DFT results

Ca2InSbP [P2_1/m] by r²SCAN+rVV10 => Ca 3d contribution to N(EF) in states per eV per Ca atom 0.10, In 5s contribution to N(EF) in states per eV per In atom 0.064, In 5p contribution to N(EF) in states per eV per In atom 0.17, Sb 5s contribution to N(EF) in states per eV per Sb atom 0.031, Sb 5p contribution to N(EF) in states per eV per Sb atom 0.24, P 3p contribution to N(EF) in states per eV per P atom 0.025
Y6BiAs2S3 [C2/m] by r²SCAN => Y 4d contribution to N(EF) in states per eV per Y atom 0.55, Bi 6s contribution to N(EF) in states per eV per Bi atom 0.004, Bi 6p contribution to N(EF) in states per eV per Bi atom 0.15, As 4s contribution to N(EF) in states per eV per As atom 0.003, As 4p contribution to N(EF) in states per eV per As atom 0.076, S 3p contribution to N(EF) in states per eV per S atom 0.061
CaMg2Au2 [I4/mmm] by r²SCAN => Ca 3d contribution to N(EF) in states per eV per Ca atom 0.48, Au 5d contribution to N(EF) in states per eV per Au atom 0.044
BaCa2Zn2Sn2 [R-3m] by r²SCAN => Ba 5d contribution to N(EF) in states per eV per Ba atom 0.24, Ca 3d contribution to N(EF) in states per eV per Ca atom 0.074, Zn 3d contribution to N(EF) in states per eV per Zn atom 0.002, Sn 5s contribution to N(EF) in states per eV per Sn atom 0.006, Sn 5p contribution to N(EF) in states per eV per Sn atom 0.062
AgAuAl [I4mm] by r²SCAN => Ag 4d contribution to N(EF) in states per eV per Ag atom 0.041, Au 5d contribution to N(EF) in states per eV per Au atom 0.053, Al 3p contribution to N(EF) in states per eV per Al atom 0.26
Sr8Pd3In4N5 [Immm] by r²SCAN => Sr 4d contribution to N(EF) in states per eV per Sr atom 0.16, Pd 4d contribution to N(EF) in states per eV per Pd atom 0.77, In 5s contribution to N(EF) in states per eV per In atom 0.039, In 5p contribution to N(EF) in states per eV per In atom 0.30, N 2p contribution to N(EF) in states per eV per N atom 0.69
Y2Rh5AgB2 [P4/mbm] by r²SCAN => Y 4d contribution to N(EF) in states per eV per Y atom 0.30, Rh 4d contribution to N(EF) in states per eV per Rh atom 0.48, Ag 4d contribution to N(EF) in states per eV per Ag atom 0.11, B 2p contribution to N(EF) in states per eV per B atom 0.25
LuPu2O6 [Immm] by r²SCAN+U => Lu 5d contribution to N(EF) in states per eV per Lu atom 0.011, Lu 4f contribution to N(EF) in states per eV per Lu atom 0.003, Pu 6d contribution to N(EF) in states per eV per Pu atom 0.006, Pu 5f contribution to N(EF) in states per eV per Pu atom 0.32, O 2p contribution to N(EF) in states per eV per O atom 0.063